Simulation summary

We ran RPBE at r²SCAN's lattice on interstitial N in wurtzite ZnO in P63mc (charge 0, Cs symmetry, local vibrational mode: the 3rd highest of 3, in a phonon gap) (remark: its lab check passed, but had no case like this) and found that its harmonic vibrational frequency is 330 cm⁻¹.

We ran B2GP-PLYP-D3(BJ)//ωB97X-D3(BJ) on F⁻ production by DEA to gas-phase CHF2O with HCOF as the neutral fragment (parent molecule: difluoromethoxy radical) (remark: not checked against measurements) and found that its thermochemical threshold at 0 K is -2.35 eV.